Simulation summary

When Ga on Zr's site next to Ta on Zr's site in monoclinic ZrO2 in P21/c (charge +1, spin 1/2, about C1 symmetry) is calculated with HSE06 (remark: a lower, rearranged state exists), the net spin on all the Ga atoms is -0.01 electrons, the net spin on all the O atoms is 1.03 electrons, the net spin on all the Ta atoms is 0.00 electrons and the net spin on all the Zr atoms is -0.03 electrons. We ran r²SCAN on Al3Sc in Pm-3m, #221 (L12 structure, tension along [111] at a constant pressure of 8 GPa, other stresses relaxed, stress and strain taken relative to the hydrostatic state) and found that its true tensile stress (at 15% tensile strain) is 22.8 GPa, its true tensile stress (at 17.5% tensile strain) is 23.9 GPa, its true tensile stress (at 20% tensile strain) is 24.4 GPa, its true tensile stress (at 22.5% tensile strain) is 24.5 GPa, its true tensile stress (at 25% tensile strain) is 24.5 GPa and its true tensile stress (at 27.5% tensile strain) is 24.6 GPa. We ran RPBE on r2SCAN geometries on Be in solid solution in Ta4N5 in I4/m, #87 (chemical-potential range limited by precipitation of the pure elements or by vacancies forming spontaneously, without other compounds as competing phases) (remark: not checked against measurements; this route is in doubt) and found that its equilibrium activation energy of diffusion as an interstitial, from its most stable site (Ta-rich) is 4.40 eV and its equilibrium activation energy of diffusion as an interstitial, from its most stable site (N-rich) is 5.97 eV. When initially bare (110)-oriented rutile SnO2 after replacement of 7.0 × 10¹⁴ O atoms/cm² with 2 Br per atom removed (surface unit cell of 1.29 nm²) is calculated with HSE06//r2SCAN+rVV10 (remark: a rebuilt layer, which a real surface needn't reach; sensitive to the slab's thickness), the highest occupied level of the slab's upper half (relative to vacuum) is -7.78 eV and the lowest unoccupied level of the slab's upper half (relative to vacuum) is -5.42 eV. We ran r2SCAN on r2SCAN+rVV10 geometries on one He atom in amorphous-phase As2Se3 (remark: not checked against measurements; a learned potential made the glass) and found that its solution energy at the lowest site (from the free gas, negative if bound, median over 5 cells) is 0.06 eV. When the aqueous cleavage of the Si-O bond of Si(OH)2F-OH by HF2⁻ with NH4⁺ (associative mechanism, 3 additional explicit waters, preformed etchant complex at 1 mol/L) is calculated with ωB97M-V/SMD//B3LYP-D4 (remark: this method missed its lab check), the electronic energy of the reactant complex relative to the separated reactants is -58.3 kJ/mol, the electronic energy of the first transition state relative to the separated reactants (Si-F forms and H transfer) is -35.2 kJ/mol, the electronic energy of the first intermediate relative to the separated reactants (adduct) is -63.4 kJ/mol, the electronic energy of the second transition state relative to the separated reactants (H transfer) is -48.6 kJ/mol, the electronic energy of the second intermediate relative to the separated reactants (adduct) is -55.8 kJ/mol and the electronic energy of the third transition state relative to the separated reactants (Si-O breaks) is -44.1 kJ/mol. When the N_O-Ta_Hf complex in m-HfO2 (charge 0, on the O site with 4 Hf at 2.14 to 2.25 Å, atom: N with 1 Ta at 1.97 Å, 3 Hf at 2.17 to 2.25 Å and 1 O at 2.56 Å, part of the defect) is calculated with PBEsol ΔSCF on r2SCAN geometries (remark: such values missed their lab check), the core-level N 1s binding-energy shift (relative to N on O's site at charge -1) is 0.61 eV. We ran detailed balance with unit sticking on r2SCAN+rVV10//rev-vdW-DF2 on the Al(N(CH3)2)2(Me-amd) adsorbate on the (Al,Ru)-terminated RuAl(110) slab (Me-amd: N,N'-dimethylacetamidinate) (remark: the same calculation in rev-vdW-DF2 missed its lab check on binding energies; the slab's lower magnetic state isn't used) and found that its log10 of the desorption rate constant in s⁻¹ (200 °C) is -9.1, its log10 of the desorption rate constant in s⁻¹ (300 °C) is -3.5 and its log10 of the desorption rate constant in s⁻¹ (400 °C) is 0.4. When c-ZnS:Al (F-43m) with Al_Zn on 6.25% of Zn sites, 1.6×10²¹ cm⁻³ (neutral dopants on a regular lattice, r2SCAN cell of the dopant-free crystal, SOC off) is calculated with LAK on r2SCAN geometries (remark: not checked against measurements), the shift of the valence band edge on doping (aligned at the host's cores) is -0.134 eV, the spectral weight kept by the valence band edge is 94 %, the share of the valence band edge on Al is 0.3 %, the shift of the conduction band edge on doping (aligned at the host's cores) is -0.077 eV, the spectral weight kept by the conduction band edge is 100 % and the share of the conduction band edge on Al is 3.0 %. When HCOOH(ads) → HCOO(ads) + H(ads) on Ru(10-15) at a PhEt precoverage of 1.8 nm⁻² (1.69 nm² cell, PhEt: ethylbenzene) is calculated with optB88-vdW//rev-vdW-DF2 (remark: the same calculation in rev-vdW-DF2 missed its lab check on clean surfaces' barriers; any barrier to entering the layer is left out), the energy of the transition state relative to the gas-phase reactant is -0.68 eV. We ran r2SCAN on HSE06 geometries on a Ni_Ti center in rutile TiO2 in P4_2/mnm, #136 (charge -1, spin 1/2, about C2h symmetry, nucleus: Ti with 6 O at 1.86 to 2.01 Å, 3.53 Å from the atom with the most spin, mean of 4 alike) (remark: not checked against measurements) and found that its quadrupole coupling eQVzz/h of ⁴⁷Ti is -23.2 MHz. When a surface O atom (bonded to 2 Ga, and to Al of the adsorbate; 1.8 Å below the adsorbate-free surface's top heavy atom) beside the adsorbed product of the step O-H* + AlMe3 → O-AlMe2* + CH4 on (010) β-Ga2O3 hydroxylated to 5.8 bridging and 5.8 terminal OH/nm² (at a coverage of 0.73/nm²) is calculated with PBEsol ΔSCF on r2SCAN+rVV10 geometries (remark: its lab check passed, but had no case like this; the product may have lower forms), the core-level O 1s binding energy (from the vacuum level of the adsorbate-free surface, calibrated to one measured line) is 535.43 eV and the core-level O 1s binding-energy shift (relative to the substrate's own line) is -0.34 eV. When a short-circuited VN(111)/Zn0.67Mg0.33O(0001)/VN(111) capacitor with a wurtzite film and V-terminated electrodes (8-cation-layer film, minority cations ordered in zigzag chains, rocksalt VN electrodes strained to the film lattice, monodomain) is calculated with r2SCAN+rVV10 (remark: not checked against measurements; an electrode reconstructed; an interface reacted; carriers spilled into the film in r2SCAN+rVV10, so barriers and fields reflect a pinned band edge, not the interface), the out-of-plane zero-field polarization of the structure in the film's middle (counted from the layered hexagonal structure) is 87.3 μC/cm² and the electric displacement field in the film's middle is 91.0 μC/cm². When the Fe_Ga-v_Ga complex in wurtzite GaN (μ_tot(q = +1) = 3 μB, μ_tot(q = 0) = 2 μB) is calculated with DD-r2SCAN (remark: the spin is unsure; may be a broken-symmetry spin state; the carrier's state changes on the way, so the curve is extrapolated; the carrier changes its orbital on the way; such barriers missed their lab check, and real ones can be far lower), the Marcus capture barrier (electron capture at charge +1) is 2.35 eV. When an isolated Bi adatom at the A step of stepped Ti(0001) (square microfacet) is calculated with r2SCAN+rVV10 (remark: this method missed its lab check on barriers), the hopping barrier on the upper terrace is 0.043 eV, the hopping barrier along the step's foot is 0.217 eV, the barrier for descending the step by a hop, from its upper edge is 1.000 eV, the Ehrlich-Schwoebel barrier by a hop (descent saddle less terrace saddle) is 0.853 eV, the barrier for descending the step by exchange, from its upper edge is 0.206 eV and the Ehrlich-Schwoebel barrier by exchange (descent saddle less terrace saddle) is 0.059 eV. We ran RPBE on Mn replacing Al at the coincidence heterointerface of RuAl(110) and the N-terminated (111) face of TiN (one impurity atom per 1.64 nm², near-coincidence match of 13:21 surface cells, in-plane rotation 11.3°, misfit accommodated by straining TiN 1.7% and -1.2%) (remark: not checked against measurements; an idealized interface, with no sites tried inside the TiN) and found that its segregation energy from a substitutional site in bulk RuAl (negative if bound) (most stable site) is -0.02 eV. We ran PBEsol on r2SCAN geometries on one impact of a neutral 25 eV Xe atom on single-layer WSe2 (incident along the normal, aimed at a point 0.1 Å from the highest W atom, on a line that passes 1.84 Å from Se at the top and 1.87 Å from Se at the top, slab at 0 K, at the moment of the greatest force on the projectile) (remark: not checked against measurements; one trajectory, not a mean) and found that its potential energy (relative to the slab at rest and the projectile far away) is 13.30 eV. When Bi/TaC(100) (single adatom, bare surface) is calculated with transition-state theory on rev-vdW-DF2 with r2SCAN+rVV10's prefactor (remark: the same calculation in r2SCAN+rVV10 missed its lab check on barriers), the rate per path of hopping in the easiest direction (25 °C) is 0.025 s⁻¹, the rate per path of hopping in the easiest direction (100 °C) is 14 s⁻¹, the rate per path of hopping in the easiest direction (250 °C) is 18000 s⁻¹ and the rate per path of hopping in the easiest direction (400 °C) is 960000 s⁻¹. We ran ωB97X-D3(BJ) on the product complex of the gas-phase silylation Cu(iPr-amd) + SiH2Cl2 → Cu(SiHCl2) + HiPr-amd (singlet; HiPr-amd: N,N'-diisopropylacetamidine, iPr-amd: N,N'-diisopropylacetamidinate) and found that its entropy at 298 K and 1 bar relative to the separated reactants is -170.6 J/(mol K) and its total Hirshfeld charge on the first reactant's atoms is 0.31 e. We ran r2SCAN+rVV10 on Mg-substituted ZnS in the rocksalt structure (Mg cation-site fraction 25%) (stress-free, Zn36Mg12S48 SQS supercell, one configuration) and found that its mean Bader charge of Zn is 1.05 e, its mean Bader charge of Mg is 1.70 e and its mean Bader charge of S is -1.21 e. When polar o-ZrO2 with 12.5% of the cations replaced by Ti (film orientation (111), biaxial strain 0%, one Zr28Ti4O64 SQS, switching path: uniform, via tetragonal) is calculated with r2SCAN+rVV10, the mean travel of the anions relative to the cations is 0.547 Å and the effective charge of an anion over its travel is -1.97 e. When Ru on Os's site in OsAl in Pm-3m is calculated with optB86b-vdW on r2SCAN geometries (remark: not checked against measurements), the solution energy (against bulk Ru and bulk Os) is -0.51 eV. We ran PBE0-D3(BJ) on r2SCAN+rVV10 geometries on the reaction Ta-N + CH3OH → Ta-OCH3 + H-N of one molecule with one Ta-N bond in amorphous-phase Ta3N5 (lowest located in a site search for this bond type) (remark: barely checked against measurements; a learned potential made the glass; probably about 0.2 eV too low, to judge by coupled cluster on molecules; the search is unsure in glasses with a metal; the molecule may have easier ways to react; the attacked bond doesn't fully break) and found that its transition-state energy (relative to the free gas and the empty glass) is 0.86 eV. We ran HISS on the Al_Zn-v_Ga complex in InGaZnO4 in P2/m, #10 (ordered cations, spin moment of 1 μB in the -1 charge state and 0 μB in the -2 charge state) (remark: one charge is never the lowest (negative U); the same atoms are lower as another defect; such barriers missed their lab check, and real ones can be far lower) and found that its classical capture barrier from the configuration-coordinate curves (electron capture at charge -1) is 0.05 eV, its Marcus capture barrier (electron capture at charge -1) is 0.08 eV and its Marcus capture barrier (hole capture at charge -2) is 0.07 eV.